First-principles data

PBE gives the (110) surface plane of orthorhombic TiSnS4 (Imma, orthorhombic) (7.5 Å thick layer) an ionization energy of 6.03 eV. PBEsol predicts that the (100) surface plane of orthorhombic MgZn2O3 (Cmc2_1, orthorhombic) (9.7 Å thick layer) has an ionization energy of 6.42 eV. LDA gives the (100) surface plane of orthorhombic MgGeN2 (13.7 Å thick layer) an ionization energy of 4.94 eV. WC predicts that the (110) surface plane of tetragonal CaCrO4 (I4_1/amd, tetragonal) (7.8 Å thick layer) (remark: doubtful) has an ionization energy of 7.20 eV. PBE+D3(BJ) gives a sheet of In2SeS (P-3m1) (2 layers) an ionization energy of 5.97 eV. RPBE predicts that the (100) surface plane of orthorhombic CdHgZnTe3 (Imm2, orthorhombic) (9.0 Å thick layer) has an ionization energy of 5.00 eV. PBE+D3(BJ) gives a freestanding sheet of rhombohedral CdCl2 (R-3m, rhombohedral) (thickness of 3 layers) an ionization energy of 7.96 eV. LDA predicts that the (100) surface plane of tetragonal GeSc2Te4 (I-4m2, tetragonal) (8.9 Å thick layer) has an ionization energy of 5.05 eV. PBEsol gives the (010) surface plane of monoclinic Li3Al2GaO6 (C2/m, monoclinic) (12.8 Å thick layer) an ionization energy of 6.02 eV. PBEsol predicts that the (11-20) surface of ZnZrO3 (R3c) (7.9 Å film) has an ionization energy of 6.50 eV. optB88-vdW predicts that the (001) surface plane of monoclinic Al2Si2O7 (C2/c, monoclinic) (4.4 Å thick layer) has an ionization energy of 6.53 eV. optB88-vdW gives the (11-20) surface plane of rhombohedral PbSnTe3 (R3m, rhombohedral) (8.7 Å thick layer) an ionization energy of 4.54 eV. rSCAN predicts that a freestanding sheet of monoclinic SnGeBi4Te8 (Cm, monoclinic) (thickness of 2 layers) (remark: doubtful) has an ionization energy of 5.33 eV. PBE+D3 predicts that the (10-10) surface plane of wurtzite GaN (11.2 Å thick layer) has an ionization energy of 5.52 eV. As measured, GaN (P63mc) has an ionisation energy of 7.5 eV (p-type; sum of electron affinity and band gap). PBE predicts that a Te-on-S substitution in a sheet of WS2 (on 1 of 24 sublattice sites) (remark: doubtful) has an ionization energy of 5.59 eV. r²SCAN+rVV10 gives the (100) surface plane of tetragonal BiVO4 (P4/nbm, tetragonal) (11.2 Å thick layer) an ionization energy of 7.32 eV.